## La2O3 (R-3c), at 600 K
DFT (r2SCAN) results
lattice thermal conductivity along the a axis within a single 100 nm grain: 2.4 W/(m K)
κL ∥ b (within one 100 nm grain): 2.4 W/(m K)
c-axis lattice thermal conductivity of a single 100 nm grain: 1.8 W/(m K)

## ordered CdSn0.5Si0.5P2 (#82), T/K = 600
DFT (r2SCAN) results
lattice thermal conductivity along the a axis within a single 100 nm grain: 2.3 W/(m K)
κL ∥ b (within one 100 nm grain): 2.3 W/(m K)
c-axis lattice thermal conductivity of a single 100 nm grain: 2.0 W/(m K)

## Cu3S3TeV (#160), T/K = 300
DFT (r2SCAN) results
lattice thermal conductivity along the a axis within a single 100 nm grain: 3.6 W/(m K)
κL ∥ b (within one 100 nm grain): 3.6 W/(m K)
c-axis lattice thermal conductivity of a single 100 nm grain: 3.7 W/(m K)

## Sr2ZnReO6 (I4/m), at 300 K
DFT (r2SCAN) results
lattice thermal conductivity along the a axis within a single 100 nm grain: 1.8 W/(m K)
κL ∥ b (within one 100 nm grain): 1.8 W/(m K)
c-axis lattice thermal conductivity of a single 100 nm grain: 2.0 W/(m K)